Computed values

Formula  Space group  Case  Functional  Volume per atom [A^3/atom]
PdAuAg6  P4/mmm  -0.8% biaxial strain in the (001) plane  r2SCAN  17